| compound | case | method | remark | In 3d5/2 core-level binding energy (CLBE, from the surface's pre-adsorption vacuum level, aligned to one measured peak) [eV] |
|---|---|---|---|---|
| uncovered (100) face of Si0.5Ge0.5, reconstructed into asymmetric dimers with primitive (2×2) periodicity | In atom (in CH3In; bonded to C, and to Si and Ge of the surface) of reacted InMe3 (split into CH3In (on Ge and Si), CH3 (on Ge) and CH3 (on Si)), coverage 0.82 per nm² | HSE06 ΔSCF on r2SCAN+rVV10 geometries | its lab check passed, but had no case like this; one random arrangement of the alloy; its calibration, in a metal, may not carry over; other products may be lower | 449.36 |